Computed values

Al2InAs3(100) surface in No. 31, thickness t = 6.2 Å; hybrid DFT (HSE06); calculated Eg: 1.1 eV
TiCuTlTe3 in No. 11; hybrid DFT (HSE06); calculated Eg: 0.5 eV
PtSn2S6 in No. 12; HSE06@PBE; calculated Eg: 2.0 eV
PtSn2Se6 in No. 162, 2D form, 2 monolayers; r2SCAN+rVV10+SOC; calculated Eg: 1.5 eV
BeK2GeCl6 in No. 146; hybrid DFT (HSE06) (remark: doubtful: it relaxed to a cell whose proportions differ from the given one's by over 8%); calculated Eg: 5.4 eV
LaPtAuAl2 in P4/nmm, (100) surface, 6.6 Å film; hybrid DFT (HSE06); calculated Eg: 0.0 eV
Ti6Al2C in Fm-3m, (111) surface, 4.7 Å film; hybrid DFT (HSE06); calculated Eg: 0.0 eV
CuSc2Se in No. 63; r2SCAN+SOC; calculated Eg: 0.0 eV
L12 Pd3Fe(311) surface, thickness t = 5.8 Å; hybrid DFT (HSE06); calculated Eg: 0.0 eV; vs measured: bulk Pd3Fe (Pm-3m): band gap 0 eV (a metal, no gap)
CaRb2Br4(001) surface in No. 12, thickness t = 8.1 Å; HISS; calculated Eg: 5.5 eV
SnFe3Ge in No. 166; DFT (PBEsol); calculated Eg: 0.0 eV
AuY6Se5(010) surface in No. 12, thickness t = 18.2 Å; SOGGA; calculated Eg: 0.0 eV
ZnIr3V2 in No. 123; HSEsol; calculated Eg: 0.0 eV
Zn6Mg2Cs2As3P3 in No. 5; r2SCAN0; calculated Eg: 2.0 eV
CmAs, (001) film, about 12 Å thick; hybrid DFT (HSE06); calculated Eg: 0.0 eV
CsCaI3 in R-3c, (10-10) surface, 5.0 Å film; hybrid DFT (HSE06); calculated Eg: 5.0 eV